Calculated properties

We ran r2SCAN with spin–orbit coupling on free carriers (electrons) in tetragonal copper molybdenum telluride (Cu$_{2}$MoTe$_{4}$) [I$\bar{4}$2m] (remark: The undoped crystal's own electrons and holes change the coefficient by 10 μV/K or more up to 10¹⁹ per cm³ at 600 K and up to 10²⁰ at 900 K, and the second set's often at heavier doping and lower temperature too. Those values, of which some even have their sign reversed, hang on the gap, and on giving electrons and holes the same relaxation time. r2SCAN usually makes a gap too narrow. HSE06 gives these bands a gap of 0.71 eV) and found that its 900 K Seebeck coefficient when doped to 1e+18 carriers per cubic centimeter is 134 uV/K, its 900 K Seebeck coefficient when doped to 1e+19 carriers per cubic centimeter is 61 uV/K, its 900 K Seebeck coefficient when doped to 1e+20 carriers per cubic centimeter is -295 uV/K and its 900 K Seebeck coefficient when doped to 1e+21 carriers per cubic centimeter is -190 uV/K.
When free carriers (electrons) in monoclinic lithium tin sulfide (Li$_{2}$SnS$_{3}$) [C2/c] is calculated with r2SCAN with spin–orbit coupling, the 900 K Seebeck coefficient when doped to 1e+18 carriers per cubic centimeter is -702 uV/K, the 900 K Seebeck coefficient when doped to 1e+19 carriers per cubic centimeter is -504 uV/K, the 900 K Seebeck coefficient when doped to 1e+20 carriers per cubic centimeter is -309 uV/K and the 900 K Seebeck coefficient when doped to 1e+21 carriers per cubic centimeter is -128 uV/K.
When holes in RbAg3S2 [C2/m] is calculated with HSE06 with spin–orbit coupling, the 900 K Seebeck coefficient when doped to 1e+18 carriers per cubic centimeter is 686 uV/K, the 900 K Seebeck coefficient when doped to 1e+19 carriers per cubic centimeter is 505 uV/K, the 900 K Seebeck coefficient when doped to 1e+20 carriers per cubic centimeter is 309 uV/K and the 900 K Seebeck coefficient when doped to 1e+21 carriers per cubic centimeter is 131 uV/K.
When holes in Hf2Ru3Sb2 [R3m] is calculated with HSE06 with spin–orbit coupling, the 900 K Seebeck coefficient when doped to 1e+18 carriers per cubic centimeter is 548 uV/K, the 900 K Seebeck coefficient when doped to 1e+19 carriers per cubic centimeter is 418 uV/K, the 900 K Seebeck coefficient when doped to 1e+20 carriers per cubic centimeter is 230 uV/K and the 900 K Seebeck coefficient when doped to 1e+21 carriers per cubic centimeter is 83 uV/K.
We ran r2SCAN with spin–orbit coupling on electrons in La3AgSiS7 [P63] and found that its 900 K Seebeck coefficient when doped to 1e+18 carriers per cubic centimeter is -655 uV/K, its 900 K Seebeck coefficient when doped to 1e+19 carriers per cubic centimeter is -457 uV/K, its 900 K Seebeck coefficient when doped to 1e+20 carriers per cubic centimeter is -258 uV/K and its 900 K Seebeck coefficient when doped to 1e+21 carriers per cubic centimeter is -57 uV/K.
When free carriers (electrons) in orthorhombic tin sulfide (SnS) [Cmc2$_{1}$] is calculated with r2SCAN with spin–orbit coupling, the 900 K Seebeck coefficient when doped to 1e+18 carriers per cubic centimeter is -572 uV/K, the 900 K Seebeck coefficient when doped to 1e+19 carriers per cubic centimeter is -381 uV/K, the 900 K Seebeck coefficient when doped to 1e+20 carriers per cubic centimeter is -216 uV/K and the 900 K Seebeck coefficient when doped to 1e+21 carriers per cubic centimeter is -111 uV/K.
We ran HSE06 with spin–orbit coupling on holes in Sr3Ca2Si2N6 [C2/c] and found that its 900 K Seebeck coefficient when doped to 1e+18 carriers per cubic centimeter is 712 uV/K, its 900 K Seebeck coefficient when doped to 1e+19 carriers per cubic centimeter is 514 uV/K, its 900 K Seebeck coefficient when doped to 1e+20 carriers per cubic centimeter is 318 uV/K and its 900 K Seebeck coefficient when doped to 1e+21 carriers per cubic centimeter is 138 uV/K.
When free carriers (electrons) in monoclinic strontium gold scandium selenide (SrAuScSe$_{3}$) [P2$_{1}$/m] is calculated with r2SCAN with spin–orbit coupling (remark: The undoped crystal's own electrons and holes change the coefficient by 10 μV/K or more up to 10¹⁹ per cm³ at 300 K, up to 10²⁰ at 600 K and up to 10²⁰ at 900 K, and the second set's often at heavier doping and lower temperature too. Those values hang on the gap, and on giving electrons and holes the same relaxation time. r2SCAN usually makes a gap too narrow. HSE06 gives these bands a gap of 0.50 eV), the 900 K Seebeck coefficient when doped to 1e+18 carriers per cubic centimeter is -21 uV/K, the 900 K Seebeck coefficient when doped to 1e+19 carriers per cubic centimeter is -34 uV/K and the 900 K Seebeck coefficient when doped to 1e+20 carriers per cubic centimeter is -110 uV/K.
When free holes in tetragonal F$_{2}$Na$_{2}$O$_{8}$SiU$_{2}$ [I4$_{1}$/amd] is calculated with r2SCAN with spin–orbit coupling, the 900 K Seebeck coefficient when doped to 1e+18 carriers per cubic centimeter is 718 uV/K, the 900 K Seebeck coefficient when doped to 1e+19 carriers per cubic centimeter is 520 uV/K, the 900 K Seebeck coefficient when doped to 1e+20 carriers per cubic centimeter is 324 uV/K and the 900 K Seebeck coefficient when doped to 1e+21 carriers per cubic centimeter is 138 uV/K.
When free carriers (electrons) in CrB-type GeSr is calculated with r2SCAN with spin–orbit coupling (remark: The undoped crystal's own electrons and holes change the coefficient by 10 μV/K or more up to 10²¹ per cm³ at 300 K, up to 10²¹ at 600 K and up to 10²¹ at 900 K, and the second set's often at heavier doping and lower temperature too. Those values hang on the overlap, and on giving electrons and holes the same relaxation time. r2SCAN can close a real gap), the 900 K Seebeck coefficient when doped to 1e+18 carriers per cubic centimeter is -16 uV/K, the 900 K Seebeck coefficient when doped to 1e+19 carriers per cubic centimeter is -16 uV/K, the 900 K Seebeck coefficient when doped to 1e+20 carriers per cubic centimeter is -16 uV/K and the 900 K Seebeck coefficient when doped to 1e+21 carriers per cubic centimeter is -22 uV/K.
We ran HSE06 with spin–orbit coupling on free holes in orthorhombic BaSi$_{2}$ [Pnma] and found that its 900 K Seebeck coefficient when doped to 1e+18 carriers per cubic centimeter is 652 uV/K, its 900 K Seebeck coefficient when doped to 1e+19 carriers per cubic centimeter is 465 uV/K, its 900 K Seebeck coefficient when doped to 1e+20 carriers per cubic centimeter is 273 uV/K and its 900 K Seebeck coefficient when doped to 1e+21 carriers per cubic centimeter is 106 uV/K.
We ran r2SCAN with spin–orbit coupling on electrons in InSiTe3 [P-31m] (remark: The undoped crystal's own electrons and holes change the coefficient by 10 μV/K or more up to 10¹⁸ per cm³ at 600 K and up to 10¹⁹ at 900 K, and the second set's often at heavier doping and lower temperature too. Those values hang on the gap, and on giving electrons and holes the same relaxation time. r2SCAN usually makes a gap too narrow. HSE06 gives these bands a gap of 0.81 eV) and found that its 900 K Seebeck coefficient when doped to 1e+18 carriers per cubic centimeter is -188 uV/K, its 900 K Seebeck coefficient when doped to 1e+19 carriers per cubic centimeter is -364 uV/K, its 900 K Seebeck coefficient when doped to 1e+20 carriers per cubic centimeter is -237 uV/K and its 900 K Seebeck coefficient when doped to 1e+21 carriers per cubic centimeter is -84 uV/K.
We ran r2SCAN with spin–orbit coupling on free carriers (electrons) in trigonal O$_{2}$SSc$_{2}$ [P$\bar{3}$m1] and found that its 900 K Seebeck coefficient when doped to 1e+18 carriers per cubic centimeter is -675 uV/K, its 900 K Seebeck coefficient when doped to 1e+19 carriers per cubic centimeter is -477 uV/K, its 900 K Seebeck coefficient when doped to 1e+20 carriers per cubic centimeter is -282 uV/K and its 900 K Seebeck coefficient when doped to 1e+21 carriers per cubic centimeter is -112 uV/K.
We ran r2SCAN with spin–orbit coupling on free carriers (electrons) in tetragonal Ca$_{2}$GeMg$_{2}$Si [P4mm] (remark: The undoped crystal's own electrons and holes change the coefficient by 10 μV/K or more up to 10¹⁸ per cm³ at 300 K, up to 10¹⁹ at 600 K and up to 10²⁰ at 900 K, and the second set's often at heavier doping and lower temperature too. Those values, of which some even have their sign reversed, hang on the gap, and on giving electrons and holes the same relaxation time. r2SCAN usually makes a gap too narrow. HSE06 gives these bands a gap of 0.45 eV) and found that its 900 K Seebeck coefficient when doped to 1e+18 carriers per cubic centimeter is 43 uV/K, its 900 K Seebeck coefficient when doped to 1e+19 carriers per cubic centimeter is 8 uV/K, its 900 K Seebeck coefficient when doped to 1e+20 carriers per cubic centimeter is -197 uV/K and its 900 K Seebeck coefficient when doped to 1e+21 carriers per cubic centimeter is -135 uV/K.
We ran r2SCAN with spin–orbit coupling on holes in Mg2Zn3SeS4 [I-4m2] and found that its 900 K Seebeck coefficient when doped to 1e+18 carriers per cubic centimeter is 792 uV/K, its 900 K Seebeck coefficient when doped to 1e+19 carriers per cubic centimeter is 594 uV/K, its 900 K Seebeck coefficient when doped to 1e+20 carriers per cubic centimeter is 396 uV/K and its 900 K Seebeck coefficient when doped to 1e+21 carriers per cubic centimeter is 204 uV/K.
We ran HSE06 with spin–orbit coupling on holes in the valence band of rhombohedral HfNbO12P3 [R3c, #161] (remark: The holes are so heavy that they may hop rather than move in bands, which the calculation assumes) and found that its 900 K Seebeck coefficient when doped to 1e+18 carriers per cubic centimeter is 833 uV/K, its 900 K Seebeck coefficient when doped to 1e+19 carriers per cubic centimeter is 634 uV/K, its 900 K Seebeck coefficient when doped to 1e+20 carriers per cubic centimeter is 436 uV/K and its 900 K Seebeck coefficient when doped to 1e+21 carriers per cubic centimeter is 237 uV/K.